Computed values

- Fe<sub>3</sub>Cl<sub>8</sub> (space group No. 152): r2SCAN+U+rVV10 density 3.00 g/cm^3, energy relative to competing phases 31 meV per atom
- S<sub>5</sub>O<sub>4</sub> (space group No. 82): rev-vdW-DF2 cell volume per atom 16.9 Å^3/atom
- YHf<sub>4</sub>TaGa<sub>4</sub> (space group No. 6): r2SCAN magnetization M 0.14 Bohr magnetons per atom
- Cs<sub>2</sub>Hf<sub>4</sub>O<sub>9</sub> (space group No. 166): PBE density 7.82 g/cm^3, energy relative to competing phases 97 meV per atom, atomisation energy per atom 6.64 eV atom⁻¹
- ThUAs2 (space group R-3m): r2SCAN cell volume per atom 26.4 Å^3/atom
- Li<sub>3</sub>RhGe (space group No. 160): r2SCAN+rVV10 cell volume per atom 13.8 Å^3/atom
- PtF6 (space group R-3): r2SCAN cell volume per atom 13.6 Å^3/atom
- HfTaBe<sub>4</sub>C<sub>4</sub> (space group No. 164): r2SCAN density 8.35 g/cm^3, energy relative to competing phases 31 meV per atom, atomisation energy per atom 6.51 eV atom⁻¹, DOS at the Fermi level 0.08 per eV per atom
- CsVP<sub>2</sub>S<sub>7</sub> (space group No. 5): r2SCAN calculated E<sub>g</sub>^dir 0.96 eV
- CaLaW4Si4C2 (space group P4/mmm), treated as non-magnetic: r2SCAN formation energy from the elements -0.34 eV atom⁻¹
- Tl<sub>5</sub>Tm<sub>2</sub>Bi<sub>3</sub>Te<sub>10</sub> (space group No. 63): r2SCAN+rVV10 incompressibility 35 GPa
- LiCo<sub>2</sub>O<sub>3</sub> (space group No. 12): r2SCAN+U cell volume per atom 8.6 Å^3/atom